DFT results

We ran r2SCAN on AgY6Ge2 (#189) and found that its net magnetic moment μ is 0.41 Bohr magnetons per atom.

We ran r2SCAN on Au2InGe (R-3m) and found that its interband imaginary permittivity ε″ at 3 eV is 6.1 and its interband imaginary permittivity ε″ at 5 eV is 3.9.

When K2PtH4 (P42/mnm) is calculated with r2SCAN, the shear modulus μ is 8.8 GPa, the Young's modulus is 22.7 GPa, the ν is 0.29, the calculated density is 3.64 g/cm3, the bulk modulus −V(∂P/∂V) is 17.8 GPa and the A^U is 0.03.

When InCuRbCl6 (#5) is calculated with HSE06, the calculated E_g^dir is 3.14 eV.

We ran r2SCAN+U on Cs2SrPuO4 (P2/m) and found that its ΔE_f is -2.62 eV per atom.

We ran r2SCAN+rVV10 on PdCs2I6 (#225) and found that its DOS at the Fermi level is 0.096 per eV per atom.

We ran r2SCAN on Cs3Ta(O2)4 (cesium tetraperoxotantalate) (#121) and found that its bulk modulus K is 31 GPa.

We ran r2SCAN on La5Ga2Bi (I4/mcm) and found that its spontaneous magnetization is 0.044 T and its DOS spin polarization at E_F is 22 %.

When ZnCu2Ni4 (#12) is calculated with r2SCAN, the plasma energy ħω_p is 4.92 eV, the rms electron group velocity at E_F is 3.91 ×10⁵ m/s, the electrical resistivity times electron MFP is 10.5 ×10⁻¹⁶ Ω m², the minimum unscreened plasma frequency is 4.43 eV, the largest principal plasma frequency is 5.34 eV and the resistivity × MFP along the best axis is 8.83 ×10⁻¹⁶ Ω m².

We ran r2SCAN on In6Ni4Ba (#121) and found that its indium 5p occupation number per atom is 2.2 and its occupied In 5p band center relative to the Fermi level is -2.84 eV.

When MgPb2TeO8 (#65) is calculated with r2SCAN, the m*_DOS (electrons) is 0.20 mₑ, the effective DOS N_c (T = 300 K) is 2.2e+18 cm⁻³, the energy separation between the two lowest conduction bands is 3.50 eV, the hole mass is 2.0 mₑ, the m_h* (DOS) is 1.8 mₑ and the VB effective density of states at 300 K is 6.3e+19 cm⁻³.

When MoO2Br2 (molybdenum dibromide dioxide) (#9) is calculated with r2SCAN, the non-SOC r2SCAN band gap is 1.52 eV.

When PdMgSi (#14) is calculated with r2SCAN, the shear modulus μ is 35.6 GPa, the Young's modulus is 95.6 GPa, the ν is 0.34, the calculated density is 5.36 g/cm3, the bulk modulus −V(∂P/∂V) is 102 GPa and the A^U is 0.66.

When Pt2Ni6Ge (#12) is calculated with r2SCAN, the nickel 3d occupation number per atom is 8.8, the occupied Ni 3d band center relative to the Fermi level is -2.07 eV, the platinum 5d occupation number per atom is 9.0, the occupied Pt 5d band center relative to the Fermi level is -3.81 eV, the germanium 4s occupation number per atom is 1.4 and the occupied Ge 4s band center relative to the Fermi level is -9.99 eV.

When Ru2Ir3 (P21/m) is calculated with r2SCAN, the unscreened plasma energy of the conduction electrons is 7.51 eV, the smallest principal Drude plasma energy ħω_p is 7.05 eV, the opaque-surface solar absorptance α_sol is 27 %, the luminous transmittance of a 10 nm thick film is 8 %, the hyperbolic bandwidth is 0.00 eV and the mean interband ε″ (800–2500 nm) is 47.

We ran r2SCAN on GaPt2Ba (#59) and found that its 11 component of the elastic stiffness tensor in Voigt notation is 146 GPa, its 12 component of the elastic stiffness tensor in Voigt notation is 44.8 GPa, its 13 component of the elastic stiffness tensor in Voigt notation is 41.3 GPa, its 22 component of the elastic stiffness tensor in Voigt notation is 107 GPa, its 23 component of the elastic stiffness tensor in Voigt notation is 50.5 GPa and its 33 component of the elastic stiffness tensor in Voigt notation is 94.2 GPa.

We ran r2SCAN+U on FeDy3O6 (#36) and found that its V_zz(Fe) is -5.59 ×10²¹ V/m² and its EFG asymmetry parameter η at the Fe site is 0.11.

We ran r2SCAN on HfCu6Al (Pmm2) and found that its ΔE_f is -0.12 eV per atom.

We ran r2SCAN+rVV10 on IrAg2LiF8 (#10) and found that its ΔE_f is -1.76 eV per atom.

When MgCs2GeS4 (#70) is calculated with r2SCAN with spin–orbit coupling, the E_g (r2SCAN+SOC) is 3.24 eV.

We ran r2SCAN+rVV10 on C10H20O6 (#4) and found that its carbon 2p occupation number per atom is 2.8, its occupied C 2p band center relative to the valence band maximum is -4.45 eV, its hydrogen 1s occupation number per atom is 0.7, its occupied H 1s band center relative to the valence band maximum is -4.97 eV, its oxygen 2p occupation number per atom is 4.7 and its occupied O 2p band center relative to the valence band maximum is -3.50 eV.

When RhVNb2 (#40) is calculated with r2SCAN, the CIE L* is 86, the CIELAB red-green coordinate a* is -2, the b* is 4 and the metric chroma C*_ab is 5.

We ran r2SCAN on Co5B2P (#140) and found that its resistivity × MFP, worst axis is 22.3 ×10⁻¹⁶ Ω m² and its transport spin polarization P_t is 83 %.

Experimentally, TlBr (CsCl type, Pm-3m) has a band gap of 2.7 eV (approximate). We ran r2SCAN with spin–orbit coupling on rock-salt TlBr (Fm-3m) and found that its E_g (r2SCAN+SOC) is 2.12 eV.